Simulation summary

## (1 1 0) C54 Si2Ti surface (space group Fddd), 6.2-Å-thick slab
DFT-r2SCAN results
workfunction: 4.91 eV
experiment: Si2Ti (Fddd): work function 3.95 eV

## Cu2RuW (space group P4/mmm)
DFT-HSE06 results
calculated bandgap energy: 0.00 eV

## AsFrLi2 (space group Pmmn)
r2SCAN+D3(BJ)+SOC results
remark: doubtful
harmonic average of the effective mass of holes over crystal directions: 0.433 m_e

## AuPdSn2Sr (space group P4/nmm)
r2SCAN+SOC results
remark: doubtful: it includes the strain energy of another functional's geometry
E_f: -0.67 eV atom⁻¹